Calculated properties

r2SCAN+rVV10 gives FrCuAu2S2 (space group C2/m) a CBM effective mass of 0.34 m₀. DFT (r2SCAN) predicts that GdCuW2O8 (space group No. 2) has a CBM effective mass of 4.50 m₀. DFT (r2SCAN) gives Rb2Pb2O3 (space group No. 199) a CBM effective mass of 0.73 m₀. r2SCAN+rVV10 predicts that C8H10FeN4O6S2 (space group No. 2) has a CBM effective mass of 5.50 m₀. DFT (r2SCAN) predicts that Ba2CaB2S6 (space group No. 12) has a CBM effective mass of 1.00 m₀. r2SCAN+rVV10 predicts that RbKBr2 (space group P4/mmm) has a CBM effective mass of 0.39 m₀. r2SCAN+rVV10 gives CsYCd2Br8 (space group No. 12) a CBM effective mass of 0.60 m₀. DFT (r2SCAN) predicts that Sr6ZnIr2O12 (space group C2/m) has a CBM effective mass of 2.10 m₀.